Computed values

Q: What does GGA-PBEsol give for ordered Hf0.25Zr0.75B (space group Cm, no. 8)?
A: The average volume per atom is 13 Å3/atom.